Simulation summary

Q: What does PBEsol+D3(BJ) give for In4N2PAs (space group R3m)?
A: The D(E) averaged from about 0.2 eV below to about 0.2 eV above EF is 0.149 states/eV per atom.

Q: What does PBEsol give for WRu3Al2 intermetallic (space group P4/mmm) (+2% (100) biaxial strain)?
A: The D(E) averaged from about 0.2 eV below to about 0.2 eV above EF is 0.554 states/eV per atom and the ⟨σ∥⟩ (tension positive) is 7.475 GPa.

Task: estimate the PBEsol result for HgCu4 (space group I4/m) (+1% uniaxial strain along [110]).
Answer: D(E) averaged from about 0.2 eV below to about 0.2 eV above EF 0.286 states/eV per atom, strain energy 0.239 meV/atom and uniaxial normal stress (compression negative) 0.727 GPa

Task: estimate the AM05 result for Zr2Ru3PdSi3 (space group Amm2).
Answer: D(E) averaged from about 0.2 eV below to about 0.2 eV above EF 0.680 states/eV per atom

Q: What does HISS+SOC give for TaMo7 intermetallic (space group P4/mmm)?
A: The D(E) averaged from about 0.2 eV below to about 0.2 eV above EF is 0.427 states/eV per atom.

Q: What does TASK give for CSi3 (space group P2/m)?
A: The D(E) averaged from about 0.2 eV below to about 0.2 eV above EF is 0.162 states/eV per atom.

Task: estimate the HSE06 result for Sn2SiGe2 (space group R3m) (P = 6 GPa).
Answer: D(E) averaged from about 0.2 eV below to about 0.2 eV above EF 0.077 states/eV per atom

Q: What does PBEsol give for TaPt8 intermetallic (space group I4/mmm) (uniaxial [100] strain of -1.6%)?
A: The D(E) averaged from about 0.2 eV below to about 0.2 eV above EF is 0.859 states/eV per atom, the strain energy is 3.576 meV/atom and the uniaxial normal stress (compression negative) is -4.826 GPa.

Task: estimate the r2SCAN+rVV10 result for HfRuGa5 (space group P4/mmm).
Answer: D(E) averaged from about 0.2 eV below to about 0.2 eV above EF 0.331 states/eV per atom

Task: estimate the r2SCAN+rVV10 result for tungsten tin platinum sulfide (WSnPtS6) (space group Cm) (remark: doubtful).
Answer: D(E) averaged from about 0.2 eV below to about 0.2 eV above EF 0.297 states/eV per atom

Task: estimate the HSE06 result for Mg2PtZn3 intermetallic (space group R-3m).
Answer: D(E) averaged from about 0.2 eV below to about 0.2 eV above EF 0.227 states/eV per atom

Q: What does TM give for WCu2Al (space group P4/mmm)?
A: The D(E) averaged from about 0.2 eV below to about 0.2 eV above EF is 0.249 states/eV per atom and the ⟨vF⟩ is 6.866 10⁵ m/s.

Task: estimate the r2SCAN result for Ti3Co2Cu (space group P4/mmm) (-1.5% biaxial strain in the (001) plane).
Answer: D(E) averaged from about 0.2 eV below to about 0.2 eV above EF 0.693 states/eV per atom, degree of spin polarisation around EF 30.34 %, largest atomic spin magnetic moment 1.418 μB, strain energy 4.218 meV/atom and ⟨σ∥⟩ (tension positive) -3.147 GPa

Task: estimate the LDA result for barium iridium tin oxide (BaIrSnO6) (space group P312) (remark: not the ground state).
Answer: D(E) averaged from about 0.2 eV below to about 0.2 eV above EF 0.733 states/eV per atom, degree of spin polarisation around EF 21.34 % and largest atomic spin magnetic moment 0.706 μB

Q: What does LDA give for Nb2Pd intermetallic (space group Fmmm) (+0.5% (100) biaxial strain)?
A: The D(E) averaged from about 0.2 eV below to about 0.2 eV above EF is 0.696 states/eV per atom, the ⟨vF⟩ is 5.208 10⁵ m/s, the strain energy is 0.355 meV/atom and the ⟨σ∥⟩ (tension positive) is 0.864 GPa.

Q: What does LDA give for niobium molybdenum carbide (NbMo2C2) (space group R-3m)?
A: The D(E) averaged from about 0.2 eV below to about 0.2 eV above EF is 0.517 states/eV per atom.

Task: estimate the AM05 result for titanium arsenide (TiAs) (space group P-6m2) ((0001)-plane biaxial strain: -3%, cell clamped out of plane).
Answer: D(E) averaged from about 0.2 eV below to about 0.2 eV above EF 1.067 states/eV per atom, ⟨vF⟩ 2.409 10⁵ m/s, degree of spin polarisation around EF -19.99 %, largest atomic spin magnetic moment 0.390 μB, strain energy 23.24 meV/atom and ⟨σ∥⟩ (tension positive) -7.513 GPa

Q: What does PBEsol+D3(BJ) give for Ga3InN2As2 (space group R3m)?
A: The D(E) averaged from about 0.2 eV below to about 0.2 eV above EF is 0.213 states/eV per atom.

Q: What does r2SCAN give for barium lanthanum copper oxide (BaLaCuO4) (space group I4mm)?
A: The D(E) averaged from about 0.2 eV below to about 0.2 eV above EF is 0.269 states/eV per atom.

Q: What does optB88-vdW give for HfPtCuZn intermetallic (space group F-43m) (at the lattice parameters of TaPtCuZn)?
A: The D(E) averaged from about 0.2 eV below to about 0.2 eV above EF is 0.541 states/eV per atom and the ⟨vF⟩ is 4.860 10⁵ m/s.

Task: estimate the LDA result for Ti3SSe5 (space group P3m1) (P = 2 GPa).
Answer: D(E) averaged from about 0.2 eV below to about 0.2 eV above EF 0.332 states/eV per atom

Task: estimate the MS2 result for aluminum niobium gallium antimonide (AlNb2GaSb2) (space group P-4m2).
Answer: D(E) averaged from about 0.2 eV below to about 0.2 eV above EF 0.498 states/eV per atom

Q: What does HISS+SOC give for MgSc3Cu2 (space group P4/mmm)?
A: The D(E) averaged from about 0.2 eV below to about 0.2 eV above EF is 0.464 states/eV per atom.

Task: estimate the OFR2 result for Hf2Sn intermetallic (space group I4/mcm).
Answer: D(E) averaged from about 0.2 eV below to about 0.2 eV above EF 0.393 states/eV per atom

Task: estimate the r2SCAN result for Pt5GaP (space group P4/mmm).
Answer: D(E) averaged from about 0.2 eV below to about 0.2 eV above EF 0.147 states/eV per atom

Q: What does HISS give for MgHf3O4 (space group Pm-3m) (on the lattice of MgHf3N4)?
A: The D(E) averaged from about 0.2 eV below to about 0.2 eV above EF is 0.445 states/eV per atom.

Q: What does r2SCAN give for Mn2FeZn intermetallic (space group P4/mmm) (remark: doubtful: it relaxed to a cell whose proportions differ from the given one's by over 8%)?
A: The D(E) averaged from about 0.2 eV below to about 0.2 eV above EF is 0.412 states/eV per atom, the ⟨vF⟩ is 4.129 10⁵ m/s, the degree of spin polarisation around EF is -51.83 %, the G_VRH is 75.66 GPa, the Hill Young's modulus EH is 188.0 GPa and the elastic stiffness constant C11 is 184.7 GPa.

Q: What does SCAN give for hcp V?
A: The D(E) averaged from about 0.2 eV below to about 0.2 eV above EF is 1.672 states/eV per atom, the ⟨vF⟩ is 3.308 10⁵ m/s and the energy relative to bcc is 261.5 meV/atom.

Task: estimate the r2SCAN+rVV10 result for molybdenum cobalt boride (MoCo2B2) (space group I4/mmm).
Answer: D(E) averaged from about 0.2 eV below to about 0.2 eV above EF 0.592 states/eV per atom

Q: What does PBEsol give for tantalum vanadium nitride (TaVN) (space group P31m)?
A: The D(E) averaged from about 0.2 eV below to about 0.2 eV above EF is 0.422 states/eV per atom, the G_VRH is 156.8 GPa, the Hill Young's modulus EH is 398.9 GPa, the elastic stiffness constant C11 is 497.2 GPa, the elastic stiffness constant C12 is 179.4 GPa and the elastic stiffness constant C13 is 197.2 GPa.

Q: What does PBEsol give for Ti2CuIn intermetallic (space group P4/mmm)?
A: The D(E) averaged from about 0.2 eV below to about 0.2 eV above EF is 1.224 states/eV per atom, the ⟨vF⟩ is 2.903 10⁵ m/s, the degree of spin polarisation around EF is -4.23 % and the largest atomic spin magnetic moment is 0.185 μB.

Task: estimate the AM05 result for Au3AgZn2 (space group P4/mmm) (on the lattice of Au3AgCu2).
Answer: D(E) averaged from about 0.2 eV below to about 0.2 eV above EF 0.295 states/eV per atom